Computed values

1. Au₂CuAs (space group No. 123): RPA@r²SCAN E_f 0.12 eV/atom
2. MgHg₃S₂Se₂ (space group No. 42): PET-OMat-S (machine-learned potential) E_f -0.44 eV/atom
3. CaAu₅Si₂ (space group No. 71): revTPSS (remark: doubtful: it includes the strain energy of another functional's geometry) E_f -0.30 eV/atom
4. TlAu₂Sb (space group No. 123): RPA@r²SCAN (remark: doubtful: it includes the strain energy of another functional's geometry) E_f 0.04 eV/atom
5. Au4Ag2Bi3 (space group C2/m): PET-OMAD-S (machine-learned potential) E_f 0.06 eV/atom
6. RuNb₂Cr₂N₅ (space group No. 44): r2SCAN (remark: doubtful: it includes the strain energy of another functional's geometry) E_f -0.70 eV/atom
7. GeTiO₃ (space group No. 87): r2SCAN E_f -2.41 eV/atom
8. YTiGe (space group No. 129): GAM E_f -0.51 eV/atom
9. CuGa₂PS₂ (space group No. 119): AM05 E_f -0.49 eV/atom
10. ZnAs2F12 (space group P-1): optB88-vdW (remark: doubtful: it includes the strain energy of another functional's geometry) E_f -2.21 eV/atom
11. MoNi₃Cu₄ (space group No. 115): r2SCAN (remark: doubtful) E_f 0.17 eV/atom
12. NaZnBiSb (space group No. 139): HSE06 E_f -0.17 eV/atom
13. Sr₃Sc₂O₆ (space group No. 139): PBEsol E_f -3.20 eV/atom
14. Pb4AtI7 (space group Cm): r²SCAN+rVV10 E_f -0.99 eV/atom
15. Cs₃MoO₃F₃ (space group No. 146): TM (remark: doubtful: it includes the strain energy of another functional's geometry) E_f -2.53 eV/atom
16. Nb₂Ir₅Al (space group No. 47): PBEsol E_f -0.63 eV/atom